Calculated properties

r2SCAN+rVV10 predicts that W(CO)6 adsorbed on a β-Si3N4(0001) surface terminated with 6.0 OH nm⁻² and 6.0 NH nm⁻² (molecular adsorption, coverage 0.67 nm⁻²) (remark: the surface is metastable, as it has a lower form) has a min. nonbonded d(O···H), O in adsorbate, H in surface of 2.44 Å.
r2SCAN+rVV10 predicts that Si(OEt)4 adsorbed on TiN(111), with a full layer of NH in the places of the next N (molecular adsorption, coverage 0.68 nm⁻²) (remark: an idealized termination) has a min. nonbonded d(O···H), O in adsorbate, H in surface of 2.39 Å.
r2SCAN+rVV10 predicts that Mo(CO)6 adsorbed on amorphous SiO2 with 2.1 OSiMe3 and 2.1 OH per nm² (coverage 0.69 per nm², intact) (remark: one small patch, and a learned potential made the glass; the surface is metastable, as it has a lower form) has a min. nonbonded d(O···H), O in adsorbate, H in surface of 2.56 Å and a largest adsorption-induced change in Mo-C bond length of 0.016 Å.
r2SCAN+rVV10 predicts that hexafluoroacetylacetone (enol) adsorbed on 4H-SiC(0001), with one OH on each top Si atom (molecular adsorption, coverage 1.02 nm⁻²) (remark: an idealized termination) has a min. nonbonded d(O···H), O in adsorbate, H in surface of 2.31 Å.